First-principles data

Compound & Case & Functional & Remark & F 1s core-level binding energy (CLBE, from the surface's pre-adsorption vacuum level, aligned to one measured peak) [eV] \\
\hline
clean β-Si$_{3}$N$_{4}$(0001) surface & F atom (bonded to Si; the lower in binding energy of 2 such) of intact adsorbed SiF4, adsorption density 0.67 nm⁻² & r2SCAN ΔSCF on r2SCAN+rVV10 geometries & its lab check passed, but had no case like this; the surface is metastable, as it has a lower form; partly dissociated, with a bond stretched by over 18%; at best metastable, as a reacted form is lower & 692.99 \\